{"formula": "LaAgBiO", "sg": "P4/nmm", "xc": "r²SCAN", "quadrupole coupling size (O) [MHz]": 0.221, "highest NQR line (O) [MHz]": 0.066}
{"formula": "Ba2Cu2LaNbO8", "sg": "I4/mcm", "xc": "r²SCAN+U", "largest spin moment within a sphere [μB]": 0.59, "mean spin splitting in the top 1 eV of filled states [eV]": 0.001, "mean spin splitting in the bottom 1 eV of empty states [eV]": 0.00, "best other order less best altermagnet [meV per magnetic atom]": 0.0}
{"formula": "AuGe4K3", "sg": "Pmmn", "xc": "r²SCAN", "bulk over shear modulus": 2.12, "longitudinal sound speed [km/s]": 2.94, "transverse sound speed [km/s]": 1.58, "mean sound speed [km/s]": 1.76, "Debye temperature [K]": 168, "minimum lattice thermal conductivity [W/(m K)]": 0.35}
{"formula": "Ag4Mg2Zn", "sg": "Cmmm", "xc": "r²SCAN", "states at the Fermi level per eV per atom of its element (Ag 4d)": 0.039, "states at the Fermi level per eV per atom of its element (Zn 3d)": 0.004}